We ran r²SCAN on NiGeSe (Pca21, No. 29) and found that its mean Bader charge (Ni) is 0.06 e, its mean Bader charge (Ge) is 0.43 e and its mean Bader charge (Se) is -0.49 e.

We ran HSE on CeZrV2O6 (R3, No. 146) and found that its calculated band gap is 2.0 eV.

We ran r²SCAN on HfZrNb2Ge2 (I4mm) and found that its states at the Fermi level per eV per atom of its element (Hf 5d) is 0.46, its states at the Fermi level per eV per atom of its element (Zr 4d) is 0.53, its states at the Fermi level per eV per atom of its element (Nb 4d) is 0.59, its states at the Fermi level per eV per atom of its element (Ge 4s) is 0.006 and its states at the Fermi level per eV per atom of its element (Ge 4p) is 0.12.

We ran r²SCAN+rVV10 shifted to the HSE06 gap on FrCl (Pm-3m, No. 221) and found that its refractive index at long wavelengths is 1.74, its electronic permittivity is 3.04, its refractive index at 589 nm is 1.77, its Abbe number is 47, its onset of direct absorption at 1 per μm is 5.95 eV and its calculated onset above band gap is 0.02 eV.

We ran r²SCAN on LuNiGa4 (Cmcm, No. 63) and found that its resistivity times mean free path along worst axis is 26.7 ×10⁻¹⁶ Ω m².

We ran r²SCAN+U+rVV10 on Fr4MnSb2Cl12 (R-3m, No. 166) and found that its band centre from the valence band top (filled shells, Cl 3p) is -2.69 eV.

We ran r²SCAN+rVV10 on C15H10Cl2N4O2 (P-1, No. 2) and found that its energy of formation is -0.1 eV per atom.

When the Mössbauer hyperfine parameters of 119Sn in Sr2ZrPt4Sn3 (P-4m2, No. 115) is calculated with r²SCAN, the mean isomer shift against CaSnO3 or SnO2 is 1.58 mm/s.